{"formula": "bare W(100)", "case": "one impact of a neutral 15 eV He atom, incident along the normal, on a line that passes 1.87 Å from W at the top and 1.94 Å from W at the top, slab at 0 K, depths below the host's highest atom, negative above it", "xc": "r2SCAN molecular dynamics", "remark": "one trajectory, not a mean", "kinetic energy of the projectile (at 15.4 fs) [eV]": 0.51, "kinetic energy of the projectile (at 18.5 fs) [eV]": 8.65, "kinetic energy of the projectile (at 24.3 fs) [eV]": 12.78, "kinetic energy of the projectile (at 26.9 fs) [eV]": 13.44, "kinetic energy of the projectile (at 29.4 fs) [eV]": 13.66, "kinetic energy of the projectile (at 34.4 fs) [eV]": 13.77}
{"formula": "clean Si(100) surface with the p(2×2) buckled-dimer reconstruction", "case": "one impact of a neutral 75 eV Ar atom, normal impact on a slab at 0 K, aimed 0.1 Å away from the topmost Si, with a top Si atom 0.10 Å off the incident axis and another Si, 1.4 Å deep, 1.82 Å off it, signed depth from the topmost host atom, negative outward", "xc": "r2SCAN molecular dynamics", "remark": "one trajectory, not a mean", "kinetic energy of the projectile (at 25.6 fs) [eV]": 2.32, "kinetic energy of the projectile (at 48.5 fs) [eV]": 1.01, "kinetic energy of the projectile (at 123 fs) [eV]": 0.34, "kinetic energy of the projectile (at 207 fs) [eV]": 0.54, "kinetic energy of the projectile (at 276 fs) [eV]": 0.88, "kinetic energy of the projectile (at 333 fs) [eV]": 1.17}